Calculated properties

Q: What does HSE06 give for LaRhS3 (space group Pnma)?
A: The computed smallest valence-to-conduction band separation at the same k-point is 1.27 eV.

Q: What does r2SCAN give for Mg5CuAu6 (space group Immm, no. 71)?
A: The shear elastic modulus is 31 GPa and the E is 84 GPa.

Task: estimate the Meep, on r2SCAN+U with the gap of HSE06 result for pyrophanite (MnTiO3) (space group R-3).
Answer: polarization extinction ratio (PER) of the wire grid at 248 nm 9.9 dB and optical transmission through the wire-grid polarizer (WGP) at 248 nm 69 %

Q: What does r2SCAN give for W2Al3Ge (space group P1)?
A: The volume is 15.0 Å^3/atom.

Task: estimate the r2SCAN, with independent particles result for CoNi3Ga (space group R-3m, no. 166).
Answer: Im(ñ) of the film at 248 nm 1.74 and optical constant n of the film at a wavelength of 248 nm 2.02

Task: estimate the r2SCAN result for the (010) surface of Ca2ScRuO6 (space group P21/c).
Answer: surface energy σ 1.46 J/m^2

Task: estimate the r2SCAN result for Zr4FeCo (space group I422).
Answer: volumetric mass density 7.08 g/cm3, E_hull (compound itself excluded from the hull) 81 meV/atom, atomization energy per atom 5.43 eV atom⁻¹ and total density of states (TDOS) at E_F 0.75 per eV per atom

Q: What does Boltzmann equation in r2SCAN give for Mg2Ge3O8 (space group P63mc, no. 186) (temperature: 300)?
A: The average κ_L at 300 K (BTE, r2SCAN) is 13.47 W/m-K, the r2SCAN phonon thermal conductivity κ_ph in the direction of poorest heat conduction at 300 K is 9.40 W/m-K, the max/min LTC anisotropy at 300 K (DFT-r2SCAN + BTE) is 1.65, the ⟨Γ/ω⟩ (phonon BTE, r2SCAN, 300 K) is 1.32 % and the fraction of the phonon thermal conductivity carried by interband tunneling at 300 K (r2SCAN BTE) is 4.06 %.

Q: What does r2SCAN+rVV10 give for Sr4Se3S (space group Pm-3m) (temperature: 300, grain: 20)?
A: The lattice thermal conductivity along the most conductive direction at 300 K (BTE, r2SCAN) is 9.89 W/m-K, the average lattice thermal conductivity κ_L at 300 K without isotope scattering (Boltzmann transport equation, r2SCAN) is 10.12 W/m-K, the relative weight of four-phonon processes in the scattering of heat-conducting phonons at 300 K (r2SCAN Boltzmann transport) is 10.0 %, the r2SCAN BTE mean free path Λ_50 at 50% thermal conductivity accumulation at 300 K is 44.2 nm, the a-axis lattice thermal conductivity at 300 K (r2SCAN, phonon BTE) is 9.89 W/m-K and the lattice thermal conductivity along the b axis at 300 K (BTE, r2SCAN) is 9.89 W/m-K.

Q: What does r2SCAN give for TbMn4Si2 (space group Cmmm, no. 65)?
A: The incompressibility is 97 GPa.

Q: What does r2SCAN give for HgCd4S5 (space group I-4)?
A: The volumetric mass density is 5.27 g/cm3, the E_hull (compound itself excluded from the hull) is 10 meV/atom and the atomization energy per atom is 2.64 eV atom⁻¹.
In experiments on HgCd4S5 (phase not stated), the density is 5.492 g/cm³ (orthorhombic, X-ray density from lattice parameters).

Q: What does r2SCAN+U give for ZrWO4 (space group I41/amd, no. 141)?
A: The net spin moment is 0.33 μB/atom.

Task: estimate the r2SCAN result for YPtGa5 (space group P4/mmm, no. 123).
Answer: volumetric mass density 8.15 g/cm3, E_hull (compound itself excluded from the hull) 25 meV/atom, atomization energy per atom 4.03 eV atom⁻¹ and total density of states (TDOS) at E_F 0.34 per eV per atom

Task: estimate the r2SCAN result for YFeCo (space group Imma).
Answer: maximum atomic magnetic moment μ_max 2.71 Bohr magnetons, μ_0M_s 0.75 T, magnitude of the spin polarisation of the Fermi-level density of states 39 % and energy of the lowest non-ferromagnetic order relative to the ferromagnetic state 112 meV per magnetic atom

Task: estimate the HSE06 result for α-GaPO4 (space group P3121) (temperature: 300).
Answer: BTE-predicted c-direction phonon thermal conductivity κ_ph at 300 K in HSE06 3.58 W/m-K

Task: estimate the rev-vdW-DF2 result for Sr4Te3 (space group R-3m, no. 166).
Answer: computed energy band gap 0.00 eV

Q: What does r2SCAN give for the (10-17) Na5Ca2 surface (space group R-3m, no. 166)?
A: The surface energy σ is 0.29 J/m^2.

Task: estimate the r2SCAN result for CdBe3S4 (space group R3m, no. 160).
Answer: net spin moment 0.00 μB/atom

Q: What does r2SCAN give for Zn2V2O7 (space group P21/c, no. 14)?
A: The net spin moment is 0.00 μB/atom.

Task: estimate the r2SCAN result for Sc2CoP (space group Amm2, no. 38).
Answer: volumetric mass density 4.46 g/cm3, E_hull (compound itself excluded from the hull) 36 meV/atom, atomization energy per atom 5.00 eV atom⁻¹ and total density of states (TDOS) at E_F 0.44 per eV per atom

Task: estimate the r2SCAN result for PrMo2Si2C (space group P4/mmm).
Answer: shear elastic modulus 103 GPa and E 260 GPa

Q: What does r2SCAN give for the (010) La11Ru4Cd9 surface (space group Cmmm, no. 65)?
A: The surface energy σ is 0.82 J/m^2.

Task: estimate the Boltzmann equation in the hybrid HSE06, with Ba's mass set to 87.6 result for BaSr2Y2Cu2PtO10 (space group Cm) (temperature: 300, mass of: Ba, mass: 87.6) (remark: without scattering by spins).
Answer: b-axis lattice thermal conductivity κ_lat at 300 K with mass substitution on one element (HSE06, phonon BTE) 2.44 W/m-K and c-axis κ_L at 300 K (HSE06, phonon BTE, one element's mass modified) 2.23 W/m-K

Q: What does r2SCAN give for Sm2SiO4Se (space group Pbcm, no. 57) (remark: 4f moments left out)?
A: The net spin moment is 0.00 μB/atom.

Q: What does r2SCAN give for Y4GaGe3 (space group Pmm2, no. 25)?
A: The formation energy is -0.94 eV atom⁻¹.

Task: estimate the r2SCAN result for Ca3PN (space group Pm-3m).
Answer: incompressibility 69 GPa

Q: What does r2SCAN give for the (210) Ti3Sn surface (space group Pm-3n, no. 223)?
A: The work function φ is 4.02 eV.

Task: estimate the DD-RSH-CAM with spin-orbit coupling result for MgCdZn2Se4 (space group I-4).
Answer: computed energy band gap 2.98 eV

Q: What does r2SCAN give for Gd2SiO5 (space group C2/c, no. 15)?
A: The incompressibility is 86 GPa.

Q: What does r2SCAN, for the best-conducting or the mean polarisation give for hexagonal Laves phase NbCr2 (remark: above a zero of ε1 at 0.38 eV that is too damped to count)?
A: The lowest plasmon energy for the electric field along the most conductive direction or averaged over directions is 10.40 eV.

Task: estimate the r2SCAN result for lithium niobite (LiNbO2).
Answer: a-axis lattice thermal conductivity at 300 K (r2SCAN, phonon BTE) 27.82 W/m-K, lattice thermal conductivity along the b axis at 300 K (BTE, r2SCAN) 27.82 W/m-K, c-axis lattice thermal conductivity at 300 K from the Boltzmann transport equation with r2SCAN 5.34 W/m-K, r2SCAN BTE mean free path Λ_50 at 50% thermal conductivity accumulation at 300 K 21.5 nm, average lattice thermal conductivity κ_L at 300 K without isotope scattering (Boltzmann transport equation, r2SCAN) 20.63 W/m-K and relative weight of four-phonon processes in the scattering of heat-conducting phonons at 300 K (r2SCAN Boltzmann transport) 14.8 %

Task: estimate the r2SCAN+D4 result for HgGa2Se2 (space group R-3m, no. 166).
Answer: frequency of the lowest Γ-point optical mode 16 cm-1, highest zone-centre phonon wavenumber with the longitudinal-optical (LO) correction 312 cm-1 and largest principal static dielectric constant 9.87